First-principles data

Task: estimate the r2SCAN+rVV10 result for the reaction B-O + HBr → B-Br + H-O of one molecule with one B-O bond in borophosphosilicate glass with three B and two P to 14 Si (modelled as Si28B6P4O75) (at one 1.35 Å bond picked as typical, with the attacked B bonded to 3 O, and the leaving O to 1 B and 1 Si at an angle of 142° to the bond, before the molecule comes) (remark: the glass is a bond-switching model).
Answer: Bader charge of the attacked B 2.43 e and Bader charge of the leaving O -1.62 e

Task: estimate the r2SCAN+rVV10 result for the reaction B-N + HBr → B-Br + H-N of one molecule with one B-N bond in threefold-coordinated (sp²) amorphous BN (at a single 1.44 Å bond chosen for a low-lying transition state, where the attacked B has 3 N neighbours and the leaving N has 3 B neighbours at 106° and 112° to that bond, before the molecule comes in) (remark: the glass is a bond-switching model).
Answer: Bader charge of the attacked B 2.26 e and Bader charge of the leaving N -2.25 e